crystal	space group	case	method	remark	result
Si on C's site near the interface of nitrided SiO2 on the polar faces of 4H-SiC	-	3.1 Å into the 4H-SiC from interface 2, the C face, (000-1), of 4H-SiC against nitrided SiO2, at a site bonded to 4 Si	TASK	one site in one model; a metastable level in HSE06; includes a wider rearrangement of the stack; not converged with the cell's size; the same calculation in HSE06 missed its lab check	transition level above valence band of 4H-SiC (+4/+3) 0.10 eV
h-BN	P63/mmc	O on N's site next to Si on B's site, at the measured lattice, charge +1, spin 1/2, about Cs symmetry, nucleus: O with 2 B at 1.47 Å and 1 Si at 1.75 Å, part of the defect, 1.75 Å from the atom with the most spin	r2SCAN on HSE06 geometries	in a test radical the isotropic part was over 25% off the all-electron value	isotropic ¹⁷O hyperfine coupling a -77.6 MHz; axial ¹⁷O hyperfine coupling b (A∥ = a + 2b) -10.4 MHz
clean MgO(100) surface	-	N atom (bonded to C and W) of intact adsorbed W(NtBu)2(NMe2)2, adsorbate coverage of 0.57 per nm²	r2SCAN on r2SCAN+rVV10 geometries	-	Bader charge of N (ground state) -1.19 e
amorphous In-Zn mixed oxide with a molar In-to-Zn ratio of 1:3	-	O atom (bonded to 4 Zn; 3.19 Å from the defect) at an O vacancy (charge +2; the missing O was bonded to 1 In and 3 Zn; nearest metals Zn at 2.2 Å, Zn at 2.4 Å, Zn at 2.4 Å, In at 2.6 Å and Zn at 3.1 Å)	r2SCAN meta-GGA	not checked against measurements; a learned potential made the glass; without the cell's charged background, about 0.2 eV higher per unit of positive charge; with the core hole its sign may differ	initial-state O 1s binding-energy shift (relative to its element's mean in the defect-free film) -0.10 eV; initial-state O 1s binding-energy shift (relative to the same atom without the defect) 0.10 eV
Si$_{0.5}$Ge$_{0.5}$(100)-(2×1):H, one H per dimer atom, with an Cl areal density of 4.9 nm⁻² replacing H	-	recoil ejection of SiCl from the surface, T = 0 K, supercell area 1.22 nm², outward normal recoil of the whole SiCl species, with its Si atom 2.03 Å deeper than the topmost atom and 3 Si–Ge bonds to the surface	r2SCAN meta-GGA	Bader's method divides the host's own bonds unreliably	Bader charge of the kicked Si (before the kick) 1.00 e; mean Bader charge of the Ge bonded to it (before the kick) -0.11 e
fluorinated anatase TiO2(001), with 4.7 terminal F per nm²	-	recoil ejection of O from the surface, outward normal impulse on the oxygen atom, bound to the surface via 3 titanium neighbors and recessed 1.90 Å from the highest atom, 1.28 nm² simulation cell at 0 K	RPBE on r2SCAN geometries	not checked against measurements	frozen-atom removal energy (to take neutral O far away with every atom frozen) 7.89 eV
(101) surface of α-cristobalite SiO$_2$ with 4.9 Q³ silanols per nm²	-	reaction O-AlMe(OiPr)* + NH2 → O-AlMe(OCMe2)* + NH3 (hydrogen abstraction by a radical; following O-H* + AlMe2(OiPr) → O-AlMe(OiPr)* + CH4; the grafted Al is bonded to one O and one OH of the surface), 1.63 nm² surface cell	r2SCAN+rVV10	not checked against measurements; other bonds change too	reaction energy (from the separated reactants to the separated products) -0.59 eV; reaction energy (from the separated reactants to the adsorbed products, before desorption) -1.74 eV; desorption energy of the gaseous product 1.15 eV
uncovered (0001) face of ruthenium	-	band of the symmetric Ru-Si stretch of SiH bonded to three Ru (one mode per cell) at the reacting site before the step SiH2* → SiH* + H* (earlier: SiH4 dissociates at its bond to H, then the fragment gives H to the face), 1.0 nm² supercell	GGA-PBEsol	one H had left the Si atom beforehand, which the equation doesn't show	mean length of the stretching bonds 2.352 Å